Simulation summary

Q: What does r²SCAN give for monoclinic Pd₅Se₂ (C2/c)?
A: The DOS(E_F) is 0.52 per eV per atom.

Task: estimate the r²SCAN result for cubic YMgPtAu (F4̄3m).
Answer: DOS(E_F) 0.52 per eV per atom

Q: What does r²SCAN give for tetragonal YPd₄Ga₂ (P4₂/mnm)?
A: The DOS(E_F) is 0.35 per eV per atom.

Task: estimate the r2SCAN+U+rVV10 result for monoclinic CuIBr (P2₁/c).
Answer: DOS(E_F) 0.64 per eV per atom

Task: estimate the r²SCAN result for orthorhombic TiV₂Ga (Cmcm).
Answer: DOS(E_F) 0.98 per eV per atom

Q: What does r²SCAN give for Zr2PdAu (P4/mmm)?
A: The DOS(E_F) is 0.94 per eV per atom.

Q: What does r²SCAN give for Ti11Rh9Pt4 (Cmmm)?
A: The DOS(E_F) is 0.51 per eV per atom.

Task: estimate the r²SCAN result for orthorhombic Nb₃SnH₂ (Ama2).
Answer: DOS(E_F) 0.32 per eV per atom

Task: estimate the r²SCAN result for tetragonal NbW₇ (P4/mmm).
Answer: DOS(E_F) 0.32 per eV per atom

Q: What does r²SCAN give for monoclinic Nb₃NiSi₃ (C2/m)?
A: The DOS(E_F) is 0.49 per eV per atom.

Task: estimate the r2SCAN+rVV10 result for BaSrNiRh (R3m).
Answer: DOS(E_F) 0.59 per eV per atom

Task: estimate the r²SCAN result for orthorhombic YAu₆Zn₆ (Immm).
Answer: DOS(E_F) 0.30 per eV per atom